collision-limit rate theory on r2SCAN-D4//ωB97X-D3(BJ) gives the homogeneous gas-phase protolytic reaction between RhCl(CO)2 and HBr producing RhBr(CO)2 and HCl (remark: the same calculation in ωB97M-V missed its lab check on rates; no saddle was found, and the real rate may be far lower) a log10 of the upper-bound bimolecular rate constant in cm³/(molecule·s) at 100 °C (high-pressure limit) of -9.5, a log10 of the upper-bound bimolecular rate constant in cm³/(molecule·s) at 200 °C (high-pressure limit) of -9.5, a log10 of the upper-bound bimolecular rate constant in cm³/(molecule·s) at 300 °C (high-pressure limit) of -9.5 and a log10 of the upper-bound bimolecular rate constant in cm³/(molecule·s) at 400 °C (high-pressure limit) of -9.4.
collision-limit rate theory on ωB97M-V//ωB97X-D3(BJ) predicts that the exchange reaction IrCl(CO)3(g) + Al(N(CH3)2)3(g) → Ir(N(CH3)2)(CO)3(g) + Al(N(CH3)2)2Cl(g) (remark: not checked against measurements; no saddle was found, and the real rate may be far lower; the pair may be trapped as a complex) has a log10 of the upper-bound bimolecular rate constant in cm³/(molecule·s) at 100 °C (high-pressure limit) of -12.0, a log10 of the upper-bound bimolecular rate constant in cm³/(molecule·s) at 200 °C (high-pressure limit) of -11.4, a log10 of the upper-bound bimolecular rate constant in cm³/(molecule·s) at 300 °C (high-pressure limit) of -10.9 and a log10 of the upper-bound bimolecular rate constant in cm³/(molecule·s) at 400 °C (high-pressure limit) of -10.6.
collision theory for hard spheres 5 Å across predicts that the bimolecular gas-phase abstraction step CH3 + RhH(PF3)4 → CH4 + Rh(PF3)4 (remark: not checked against measurements; no saddle was found, and the real rate may be far lower) has a log10 of the upper-bound bimolecular rate constant in cm³/(molecule·s) at 100 °C (high-pressure limit) of -9.2, a log10 of the upper-bound bimolecular rate constant in cm³/(molecule·s) at 200 °C (high-pressure limit) of -9.2, a log10 of the upper-bound bimolecular rate constant in cm³/(molecule·s) at 300 °C (high-pressure limit) of -9.1 and a log10 of the upper-bound bimolecular rate constant in cm³/(molecule·s) at 400 °C (high-pressure limit) of -9.1.
collision-limit rate theory on CCSD(T)//ωB97X-D3(BJ) predicts that the gas-phase ligand exchange Ni(CH2CHCH2)Cp + In(CH3)3 → Ni(CH3)Cp + In(CH2CHCH2)(CH3)2 (remark: not checked against measurements; no saddle was found, and the real rate may be far lower; a large T1 diagnostic; one step's saddle wasn't found in DFT; needs a change of spin, so may be far slower; another path, which needs no crossing of spins, may set the rate) has a log10 of the upper limit to the high-pressure rate constant (cm³ molecule⁻¹ s⁻¹) for the triplet pathway at 100 °C of -30.3, a log10 of the upper limit to the high-pressure rate constant (cm³ molecule⁻¹ s⁻¹) for the triplet pathway at 200 °C of -25.4, a log10 of the upper limit to the high-pressure rate constant (cm³ molecule⁻¹ s⁻¹) for the triplet pathway at 300 °C of -22.3 and a log10 of the upper limit to the high-pressure rate constant (cm³ molecule⁻¹ s⁻¹) for the triplet pathway at 400 °C of -20.1.
collision-limit rate theory on ωB97M-V//ωB97X-D3(BJ) gives gas-phase protolytic ligand exchange between YCl3 and (CH3)3CNH2 forming Y((CH3)3CNH)Cl2 and HCl (remark: this method missed its lab check on rates; no saddle was found, and the real rate may be far lower; the pair may be trapped as a complex) a log10 of the upper-bound bimolecular rate constant in cm³/(molecule·s) at 100 °C (high-pressure limit) of -25.5, a log10 of the upper-bound bimolecular rate constant in cm³/(molecule·s) at 200 °C (high-pressure limit) of -22.2, a log10 of the upper-bound bimolecular rate constant in cm³/(molecule·s) at 300 °C (high-pressure limit) of -20.1 and a log10 of the upper-bound bimolecular rate constant in cm³/(molecule·s) at 400 °C (high-pressure limit) of -18.6.
collision-limit rate theory on PW6B95-D3(BJ)//ωB97X-D3(BJ) gives the gas-phase ligand exchange Ni(tmeda)Cl2 + Al(CH3)3 → Ni(tmeda)(CH3)Cl + Al(CH3)2Cl (tmeda: tetramethylethylenediamine) (remark: not checked against measurements; no saddle was found, and the real rate may be far lower; a ground state's spin is unsure) a log10 of the upper-bound bimolecular rate constant in cm³/(molecule·s) at 100 °C (high-pressure limit) of -12.8, a log10 of the upper-bound bimolecular rate constant in cm³/(molecule·s) at 200 °C (high-pressure limit) of -11.9, a log10 of the upper-bound bimolecular rate constant in cm³/(molecule·s) at 300 °C (high-pressure limit) of -11.3 and a log10 of the upper-bound bimolecular rate constant in cm³/(molecule·s) at 400 °C (high-pressure limit) of -10.9.
collision theory for hard spheres 5 Å across predicts that the gas-phase reaction Ta(N(CH3)2)5 + OH → Ta(CH3NCH2)(N(CH3)2)4 + H2O (remark: not checked against measurements; no saddle was found, and the real rate may be far lower) has a log10 of the upper-bound bimolecular rate constant in cm³/(molecule·s) at 100 °C (high-pressure limit) of -9.3, a log10 of the upper-bound bimolecular rate constant in cm³/(molecule·s) at 200 °C (high-pressure limit) of -9.2, a log10 of the upper-bound bimolecular rate constant in cm³/(molecule·s) at 300 °C (high-pressure limit) of -9.2 and a log10 of the upper-bound bimolecular rate constant in cm³/(molecule·s) at 400 °C (high-pressure limit) of -9.1.
collision-limit rate theory on PW6B95-D3(BJ)//ωB97X-D3(BJ) gives the gas-phase ligand-exchange reaction Hf(C2H5)F3 + Zn(C2H5)2 → Hf(C2H5)2F2 + Zn(C2H5)F (remark: not checked against measurements; no saddle was found, and the real rate may be far lower) a log10 of the upper-bound bimolecular rate constant in cm³/(molecule·s) at 100 °C (high-pressure limit) of -24.9, a log10 of the upper-bound bimolecular rate constant in cm³/(molecule·s) at 200 °C (high-pressure limit) of -21.7, a log10 of the upper-bound bimolecular rate constant in cm³/(molecule·s) at 300 °C (high-pressure limit) of -19.5 and a log10 of the upper-bound bimolecular rate constant in cm³/(molecule·s) at 400 °C (high-pressure limit) of -18.0.
collision-limit rate theory on PW6B95-D3(BJ)//ωB97X-D3(BJ) predicts that the gas-phase protolysis Ni(tmeda)Cl2 + (CH3)2NNH2 → Ni(CH3N(CH3)NH)(tmeda)Cl + HCl (tmeda: tetramethylethylenediamine) (remark: the same calculation in ωB97M-V missed its lab check on rates; no saddle was found, and the real rate may be far lower; a ground state's spin is unsure) has a log10 of the upper-bound bimolecular rate constant in cm³/(molecule·s) at 100 °C (high-pressure limit) of -29.2, a log10 of the upper-bound bimolecular rate constant in cm³/(molecule·s) at 200 °C (high-pressure limit) of -25.4, a log10 of the upper-bound bimolecular rate constant in cm³/(molecule·s) at 300 °C (high-pressure limit) of -22.9 and a log10 of the upper-bound bimolecular rate constant in cm³/(molecule·s) at 400 °C (high-pressure limit) of -21.1.
collision-limit rate theory on PBE0-D3(BJ)//ωB97X-D3(BJ) predicts that the gas-phase reaction CuI + (CH3)2NNH2 → Cu(CH3N(CH3)NH) + HI (remark: the same calculation in ωB97M-V missed its lab check on rates; no saddle was found, and the real rate may be far lower; the pair may be trapped as a complex) has a log10 of the upper-bound bimolecular rate constant in cm³/(molecule·s) at 100 °C (high-pressure limit) of -31.4, a log10 of the upper-bound bimolecular rate constant in cm³/(molecule·s) at 200 °C (high-pressure limit) of -26.9, a log10 of the upper-bound bimolecular rate constant in cm³/(molecule·s) at 300 °C (high-pressure limit) of -23.9 and a log10 of the upper-bound bimolecular rate constant in cm³/(molecule·s) at 400 °C (high-pressure limit) of -21.8.
collision-limit rate theory on PW6B95-D3(BJ)//ωB97X-D3(BJ) gives the gas-phase protolysis Cu(acac)2 + H2O2 → Cu(acac)(OOH) + Hacac (Hacac: acetylacetone (enol), acac: acetylacetonate) (remark: the same calculation in ωB97M-V missed its lab check on rates; no saddle was found, and the real rate may be far lower) a log10 of the upper-bound bimolecular rate constant in cm³/(molecule·s) at 100 °C (high-pressure limit) of -18.2, a log10 of the upper-bound bimolecular rate constant in cm³/(molecule·s) at 200 °C (high-pressure limit) of -15.9, a log10 of the upper-bound bimolecular rate constant in cm³/(molecule·s) at 300 °C (high-pressure limit) of -14.4 and a log10 of the upper-bound bimolecular rate constant in cm³/(molecule·s) at 400 °C (high-pressure limit) of -13.3.
collision-limit rate theory on CCSD(T)//ωB97X-D3(BJ) predicts that the gas-phase ligand exchange Al(CH3CH(CH3)O)(CH3)2 + In(CH3)3 → Al(CH3)3 + In(CH3CH(CH3)O)(CH3)2 (remark: not checked against measurements; no saddle was found, and the real rate may be far lower) has a log10 of the upper-bound bimolecular rate constant in cm³/(molecule·s) at 100 °C (high-pressure limit) of -20.6, a log10 of the upper-bound bimolecular rate constant in cm³/(molecule·s) at 200 °C (high-pressure limit) of -18.4, a log10 of the upper-bound bimolecular rate constant in cm³/(molecule·s) at 300 °C (high-pressure limit) of -17.0 and a log10 of the upper-bound bimolecular rate constant in cm³/(molecule·s) at 400 °C (high-pressure limit) of -15.9.
collision-limit rate theory on ωB97M-V//ωB97X-D3(BJ) gives the gas-phase silylation YCl3 + SiHCl3 → Y(SiCl3)Cl2 + HCl (remark: not checked against measurements; no saddle was found, and the real rate may be far lower; a species has a lower isomer; an atom bridges the metal and another atom in the product) a log10 of the upper-bound bimolecular rate constant in cm³/(molecule·s) at 100 °C (high-pressure limit) of -30.6, a log10 of the upper-bound bimolecular rate constant in cm³/(molecule·s) at 200 °C (high-pressure limit) of -26.2, a log10 of the upper-bound bimolecular rate constant in cm³/(molecule·s) at 300 °C (high-pressure limit) of -23.4 and a log10 of the upper-bound bimolecular rate constant in cm³/(molecule·s) at 400 °C (high-pressure limit) of -21.4.
collision-limit rate theory on PW6B95-D3(BJ)//ωB97X-D3(BJ) predicts that the exchange reaction YCl3(g) + Al(N(CH3)2)3(g) → Y(N(CH3)2)Cl2(g) + Al(N(CH3)2)2Cl(g) (remark: not checked against measurements; no saddle was found, and the real rate may be far lower; the pair may be trapped as a complex) has a log10 of the upper-bound bimolecular rate constant in cm³/(molecule·s) at 100 °C (high-pressure limit) of -11.7, a log10 of the upper-bound bimolecular rate constant in cm³/(molecule·s) at 200 °C (high-pressure limit) of -11.0, a log10 of the upper-bound bimolecular rate constant in cm³/(molecule·s) at 300 °C (high-pressure limit) of -10.6 and a log10 of the upper-bound bimolecular rate constant in cm³/(molecule·s) at 400 °C (high-pressure limit) of -10.3.
collision theory for hard spheres 5 Å across gives the gas-phase oxidative addition Ir(MeCp) + SiHCl3 → IrH(SiCl3)(MeCp) (remark: not checked against measurements; no saddle was found, and the real rate may be far lower; needs a change of spin, so may be far slower; may be far slower at low pressure) a log10 of the upper-bound rate coefficient in cm³/(molecule·s) at the high-pressure limit (HPL) for the singlet route at 100 °C of -9.6, a log10 of the upper-bound rate coefficient in cm³/(molecule·s) at the high-pressure limit (HPL) for the singlet route at 200 °C of -9.6, a log10 of the upper-bound rate coefficient in cm³/(molecule·s) at the high-pressure limit (HPL) for the singlet route at 300 °C of -9.5 and a log10 of the upper-bound rate coefficient in cm³/(molecule·s) at the high-pressure limit (HPL) for the singlet route at 400 °C of -9.5.
collision-limit rate theory on r2SCAN-D4//ωB97X-D3(BJ) predicts that the homogeneous gas-phase protolytic reaction between Mo(NH2)3Cl and NH3 producing Mo(NH2)4 and HCl (remark: the same calculation in ωB97M-V missed its lab check on rates; no saddle was found, and the real rate may be far lower; needs a change of spin, so may be far slower) has a log10 of the upper-bound rate coefficient in cm³/(molecule·s) at the high-pressure limit (HPL) for the singlet route at 100 °C of -25.9, a log10 of the upper-bound rate coefficient in cm³/(molecule·s) at the high-pressure limit (HPL) for the singlet route at 200 °C of -22.7, a log10 of the upper-bound rate coefficient in cm³/(molecule·s) at the high-pressure limit (HPL) for the singlet route at 300 °C of -20.7 and a log10 of the upper-bound rate coefficient in cm³/(molecule·s) at the high-pressure limit (HPL) for the singlet route at 400 °C of -19.2.
collision theory for hard spheres 5 Å across gives the gas-phase oxidative addition Ir(acac)(CO) + H2S → IrH(acac)(SH)(CO) (acac: acetylacetonate) (remark: not checked against measurements; no saddle was found, and the real rate may be far lower; may be far slower at low pressure) a log10 of the upper-bound bimolecular rate constant in cm³/(molecule·s) at 100 °C (high-pressure limit) of -9.4, a log10 of the upper-bound bimolecular rate constant in cm³/(molecule·s) at 200 °C (high-pressure limit) of -9.3, a log10 of the upper-bound bimolecular rate constant in cm³/(molecule·s) at 300 °C (high-pressure limit) of -9.3 and a log10 of the upper-bound bimolecular rate constant in cm³/(molecule·s) at 400 °C (high-pressure limit) of -9.3.
collision-limit rate theory on CCSD(T)//ωB97X-D3(BJ) predicts that the gas-phase ligand-exchange reaction HfHI3 + BH3 → HfH2I2 + BH2I (remark: not checked against measurements; no saddle was found, and the real rate may be far lower; the pair may be trapped as a complex) has a log10 of the upper-bound bimolecular rate constant in cm³/(molecule·s) at 100 °C (high-pressure limit) of -26.4, a log10 of the upper-bound bimolecular rate constant in cm³/(molecule·s) at 200 °C (high-pressure limit) of -22.4, a log10 of the upper-bound bimolecular rate constant in cm³/(molecule·s) at 300 °C (high-pressure limit) of -19.8 and a log10 of the upper-bound bimolecular rate constant in cm³/(molecule·s) at 400 °C (high-pressure limit) of -17.9.
collision theory for hard spheres 5 Å across gives the bimolecular gas-phase insertion step SiHCl + Pt(CH3)2(CO)2 → Pt(SiHClCH3)(CH3)(CO)2 (remark: not checked against measurements; no saddle was found, and the real rate may be far lower; may be far slower at low pressure; a second search found a slower path, over a saddle) a log10 of the upper-bound bimolecular rate constant in cm³/(molecule·s) at 100 °C (high-pressure limit) of -9.5, a log10 of the upper-bound bimolecular rate constant in cm³/(molecule·s) at 200 °C (high-pressure limit) of -9.5, a log10 of the upper-bound bimolecular rate constant in cm³/(molecule·s) at 300 °C (high-pressure limit) of -9.4 and a log10 of the upper-bound bimolecular rate constant in cm³/(molecule·s) at 400 °C (high-pressure limit) of -9.4.
collision-limit rate theory on ωB97M-V//ωB97X-D3(BJ) gives the gas-phase ligand-exchange reaction Ta(CH3)2I3 + Al(CH3)3 → Ta(CH3)3I2 + Al(CH3)2I (remark: not checked against measurements; no saddle was found, and the real rate may be far lower; one step's saddle wasn't found in DFT) a log10 of the upper-bound bimolecular rate constant in cm³/(molecule·s) at 100 °C (high-pressure limit) of -9.6, a log10 of the upper-bound bimolecular rate constant in cm³/(molecule·s) at 200 °C (high-pressure limit) of -9.5, a log10 of the upper-bound bimolecular rate constant in cm³/(molecule·s) at 300 °C (high-pressure limit) of -9.5 and a log10 of the upper-bound bimolecular rate constant in cm³/(molecule·s) at 400 °C (high-pressure limit) of -9.4.
collision-limit rate theory on r2SCAN-D4//ωB97X-D3(BJ) gives the gas-phase protolysis HfH3F + H2 → HfH4 + HF (remark: the same calculation in ωB97M-V missed its lab check on rates; no saddle was found, and the real rate may be far lower) a log10 of the upper-bound bimolecular rate constant in cm³/(molecule·s) at 100 °C (high-pressure limit) of -44.5, a log10 of the upper-bound bimolecular rate constant in cm³/(molecule·s) at 200 °C (high-pressure limit) of -36.9, a log10 of the upper-bound bimolecular rate constant in cm³/(molecule·s) at 300 °C (high-pressure limit) of -32.0 and a log10 of the upper-bound bimolecular rate constant in cm³/(molecule·s) at 400 °C (high-pressure limit) of -28.6.
collision-limit rate theory on PBE0-D3(BJ)//ωB97X-D3(BJ) gives the gas-phase protolysis TiH3I + H2 → TiH4 + HI (remark: the same calculation in ωB97M-V missed its lab check on rates; no saddle was found, and the real rate may be far lower) a log10 of the upper-bound bimolecular rate constant in cm³/(molecule·s) at 100 °C (high-pressure limit) of -35.2, a log10 of the upper-bound bimolecular rate constant in cm³/(molecule·s) at 200 °C (high-pressure limit) of -29.6, a log10 of the upper-bound bimolecular rate constant in cm³/(molecule·s) at 300 °C (high-pressure limit) of -26.0 and a log10 of the upper-bound bimolecular rate constant in cm³/(molecule·s) at 400 °C (high-pressure limit) of -23.5.
collision-limit rate theory on PW6B95-D3(BJ)//ωB97X-D3(BJ) predicts that the homogeneous gas-phase protolytic reaction between MoO(NH2)Cl3 and NH3 producing MoO(NH2)2Cl2 and HCl (remark: the same calculation in ωB97M-V missed its lab check on rates; no saddle was found, and the real rate may be far lower; a second search found a slower path, over a saddle) has a log10 of the upper-bound bimolecular rate constant in cm³/(molecule·s) at 100 °C (high-pressure limit) of -13.3, a log10 of the upper-bound bimolecular rate constant in cm³/(molecule·s) at 200 °C (high-pressure limit) of -12.6, a log10 of the upper-bound bimolecular rate constant in cm³/(molecule·s) at 300 °C (high-pressure limit) of -12.1 and a log10 of the upper-bound bimolecular rate constant in cm³/(molecule·s) at 400 °C (high-pressure limit) of -11.7.
collision-limit rate theory on ωB97M-V//ωB97X-D3(BJ) predicts that the homogeneous gas-phase protolytic reaction between MoH(O)2I and H2 producing MoH2(O)2 and HI (remark: this method missed its lab check on rates; no saddle was found, and the real rate may be far lower) has a log10 of the upper-bound bimolecular rate constant in cm³/(molecule·s) at 100 °C (high-pressure limit) of -26.6, a log10 of the upper-bound bimolecular rate constant in cm³/(molecule·s) at 200 °C (high-pressure limit) of -22.8, a log10 of the upper-bound bimolecular rate constant in cm³/(molecule·s) at 300 °C (high-pressure limit) of -20.3 and a log10 of the upper-bound bimolecular rate constant in cm³/(molecule·s) at 400 °C (high-pressure limit) of -18.6.